First-principles data

Task: estimate the DFT (r2SCAN) result for BaAl$_{2}$TeO$_{6}$ in P4mm.
Answer: average volume per atom 11 A^3/atom

Task: estimate the DFT (r2SCAN) result for TaF in R$\bar{3}$m.
Answer: average volume per atom 14 A^3/atom

Task: estimate the DFT (r2SCAN) result for BeScON in Pca2$_{1}$.
Answer: average volume per atom 9 A^3/atom

Task: estimate the DFT (r2SCAN) result for Pt$_{4}$Au$_{5}$P in Cmmm.
Answer: average volume per atom 16 A^3/atom

Task: estimate the r²SCAN+rVV10 result for SnMo2Se5 in P312.
Answer: average volume per atom 23 A^3/atom

Task: estimate the r²SCAN+rVV10 result for Sc$_{4}$FePd$_{3}$Sb$_{4}$ in P$\bar{4}$3m.
Answer: average volume per atom 21 A^3/atom

Q: What does DFT (r2SCAN) give for BeAlBO4 in Pc?
A: The average volume per atom is 9 A^3/atom.

Q: What does r²SCAN+rVV10 give for Mo$_{2}$S$_{5}$ in P1?
A: The average volume per atom is 19 A^3/atom.

Task: estimate the DFT (r2SCAN) result for Sc2FeRh4AlB2 in P4/mmm.
Answer: average volume per atom 14 A^3/atom

Task: estimate the r²SCAN+U result for Zn$_{3}$Fe$_{14}$O$_{24}$ in Imm2.
Answer: average volume per atom 11 A^3/atom

Q: What does DFT (r2SCAN) give for Be$_{2}$InSi$_{2}$N$_{5}$ in Pc?
A: The average volume per atom is 9 A^3/atom.

Task: estimate the DFT (r2SCAN) result for MnBeSi in Cmcm (no spin).
Answer: average volume per atom 10 A^3/atom

Task: estimate the r²SCANh result for LiRhS$_{2}$ in R$\bar{3}$m.
Answer: average volume per atom 16 A^3/atom

Q: What does DFT (r2SCAN) give for Ti2FeRu5B2 in P4/mbm?
A: The average volume per atom is 12 A^3/atom.

Q: What does DFT (r2SCAN) give for BaMgPb in P4/nmm?
A: The average volume per atom is 34 A^3/atom.

Q: What does DFT (r2SCAN) give for V$_{8}$Rh in I4/mmm?
A: The average volume per atom is 13 A^3/atom.

Task: estimate the DFT (r2SCAN) result for ScGeNbO$_{6}$ in Pnc2.
Answer: average volume per atom 11 A^3/atom

Task: estimate the DFT (r2SCAN) result for MoGa$_{2}$B in P$\bar{3}$m1.
Answer: average volume per atom 14 A^3/atom

Task: estimate the rev-vdW-DF2 result for SnGeTe$_{3}$ in P$\bar{3}$1m.
Answer: average volume per atom 32 A^3/atom

Task: estimate the DFT (r2SCAN) result for TiVFe$_{6}$ in R$\bar{3}$m.
Answer: average volume per atom 12 A^3/atom

Task: estimate the r²SCAN+U+rVV10 result for MgCr(CO$_{3}$)$_{2}$ in P$\bar{1}$.
Answer: average volume per atom 12 A^3/atom

Q: What does DFT (r2SCAN) give for SiO in P2221?
A: The average volume per atom is 16 A^3/atom.

Task: estimate the DFT (r2SCAN) result for Y$_{2}$Co$_{3}$Al in R$\bar{3}$m.
Answer: average volume per atom 17 A^3/atom

Q: What does r²SCAN+U+rVV10 give for VN$_{2}$O$_{7}$ in P1?
A: The average volume per atom is 14 A^3/atom.